When an ordered monolayer of the phosphonic acid C18H39O3P (R-PO(OH)2 → RPO3H* + ½ H2, R = octadecyl) on bare Ti(0001) surface (3.37 molecules per nm², 1 per cell) is calculated with rev-vdW-DF2 (remark: this kind of calculation missed its lab check; r2SCAN+rVV10's magnetism here may be an artefact; a packing with broken molecules is lower, so the layer may not last; without spin, though the layer may be magnetic), the monolayer thickness (top atom of the uncoated surface to top atom of the molecules, excluding H) is 16.4 Å.